compound	space group	case	theory	remark	strain energy [meV atom⁻¹]	uniaxial normal stress (compression negative) [GPa]
MnPd2	Pnma	+1% uniaxial strain along [001]	CHGNet 0.3.0 (machine-learned potential)	doubtful: it relaxed to a cell whose proportions differ from the given one's by over 8%	0.226	0.488